- K2CdF2Br2 (P4/mmm): r2SCAN+rVV10 mean electron effective mass 0.43 m_e
- TiSnS₄ (Imma), -1% uniaxial deformation along [010]: LDA calculated band gap 0.0 eV
- TaMo₃S₈ (P6̄m2): GFN1-xTB (tight binding) (remark: doubtful: it relaxed to a cell whose proportions differ from the given one's by over 8%) volume 18 Å³/atom
- TaVO5 (P21/m), +2.4% biaxial strain in the (001) plane, other dimensions held: PBE mean electron effective mass 2.79 m_e